Calculated properties

formula & space group & system & theory & remark & result \\
\hline
α-Al2O3 & - & C–C defect pair (C_O–C_O), most stable configuration of each charge state & r2SCAN & the supercell may bias an open shell's anisotropy; not checked against measurements & lowest eigenvalue of the elastic dipole tensor in charge state 0 (positive for lattice expansion) 1.4 eV; P2 (q = 0), elastic dipole tensor eigenvalue with P1 ≤ P2 ≤ P3 (positive for expansion) 19.5 eV; highest principal component of the elastic dipole tensor, P_max (charge state 0, positive for expansion of the host) 22.2 eV \\
HfO2 & Pca21 & C on O's site next to La on Hf's site, in its lowest form at each charge & HSE06 & not checked against measurements & minimum principal component of the elastic dipole tensor, charge state +1, Fermi level at the valence band maximum (positive for expansion) 11.9 eV; intermediate principal value of the elastic dipole tensor (positive = expansive) for charge state +1, Fermi level at the VBM 19.1 eV; P1 in the +1 charge state for EF = Ev (elastic dipole principal values ordered P1 ≥ P2 ≥ P3, positive for dilatation of the crystal) 38.2 eV \\
monoclinic ZrO2 & P21/c & Ge–Mg defect pair (Ge_Zr–Mg_Zr), most stable configuration of each charge state & r2SCAN & not checked against measurements & minimum principal component of the elastic dipole tensor, charge state -2, Fermi level at the valence band maximum (positive for expansion) -15.4 eV; intermediate principal value of the elastic dipole tensor (positive = expansive) for charge state -2, Fermi level at the VBM -1.2 eV; P1 in the -2 charge state for EF = Ev (elastic dipole principal values ordered P1 ≥ P2 ≥ P3, positive for dilatation of the crystal) 4.2 eV \\